Simulation summary

r2SCAN meta-GGA run on half-Heusler LiInGe (F4̄3m, no. 216) finished: shear modulus μ = 42 GPa, elastic modulus (E) = 98 GPa
r2SCAN meta-GGA run on C36 NbZn₂ finished: shear modulus μ = 95 GPa, elastic modulus (E) = 238 GPa
r2SCAN meta-GGA run on tetragonal KN3 (I4/mcm) finished: shear modulus μ = 14 GPa, elastic modulus (E) = 35 GPa
r2SCAN+rVV10 run on Mg₂Sn₂As₃P (C2, no. 5) finished: shear modulus μ = 26 GPa, elastic modulus (E) = 67 GPa
r2SCAN meta-GGA run on RbLiZn3O4 (Cm) finished: shear modulus μ = 44 GPa, elastic modulus (E) = 114 GPa
r2SCAN meta-GGA run on Rb₃ZnH₅ (I4/mcm, no. 140) finished: shear modulus μ = 11 GPa, elastic modulus (E) = 26 GPa
r2SCAN meta-GGA run on Pr3Ge2Si2 (Immm) finished: shear modulus μ = 52 GPa, elastic modulus (E) = 128 GPa
r2SCAN meta-GGA run on Zr₂Fe₃Ga (P6₃/mmc, no. 194) finished: shear modulus μ = 76 GPa, elastic modulus (E) = 192 GPa
r2SCAN meta-GGA run on MnAu3 (P63/mmc) finished: shear modulus μ = 27 GPa, elastic modulus (E) = 76 GPa
r2SCAN+rVV10 run on Sr₃B₂S₆ (C2/c, no. 15) finished: shear modulus μ = 24 GPa, elastic modulus (E) = 60 GPa
r2SCAN+U run on Ba3Ti3O8 (P-1) finished: shear modulus μ = 83 GPa, elastic modulus (E) = 206 GPa
r2SCAN meta-GGA run on YCo₂Si (Cmcm, no. 63) finished: shear modulus μ = 72 GPa, elastic modulus (E) = 183 GPa